First-principles data

formula  symmetry  system  theory  remark  result
B₂SF₄  C2  -  diffusion Monte Carlo on cohesion (with LDA's fixed nodes, against r2SCAN+rVV10)  -  DMC correction to E_coh -0.07 eV per atom
PdS2O7  I4/m  (310) surface  r2SCAN+rVV10  -  surface energy 0.11 J/m2
MgZn₂P₂  P3̄m1  -  r2SCAN  -  volume 17.2 Å3/atom
Cr₃ZnB  Cmcm  -  r2SCAN  -  volume 12.3 Å3/atom
Sb₂TeS₂(010) surface  P2/c  -  r2SCAN+rVV10  perhaps lowered by a distortion  surface energy 0.25 J/m2
Y₃MgSn₂  P2₁/m  -  r2SCAN  -  volume 27.4 Å3/atom
Co₃Ge  P6₃/mmc  double counting: fixed, bands: pbesol, kelvin: 600  PBEsol+DMFT at 600 K with a fixed double counting, paramagnetic  -  DMFT spectral gap in the paramagnetic state 0.0 eV; mass renormalisation factor within DMFT 1.86; Sommerfeld constant per formula unit calculated within DMFT 29.0 mJ/(mol K²); largest PM-state long-lived site magnetic moment along one axis calculated with DMFT 0.51 μ_B; maximum root-mean-square z component of the instantaneous local moment in DMFT 1.50 μ_B
Y₂RuO₅  P2₁/c  -  r2SCAN+rVV10  -  volume 12.4 Å3/atom
Mn₃Ir₉B₄  P6̄m2  -  r2SCAN  -  magnetization M 0.00 μ_B/atom
SiTeSe  R3̄m  -  r2SCAN+rVV10  -  ρ_calc 5.27 g/cm³; E_hull (compound itself excluded from the hull) 175 meV per atom; E_coh 3.46 eV per atom; total DOS at the Fermi energy 0.38 per eV per atom
AlCrO₃  R3̄  -  r2SCAN+U  -  magnetization M 0.00 μ_B/atom
NaScGaZr₂N₅  P3m1  -  r2SCAN  -  calculated band gap 1.30 eV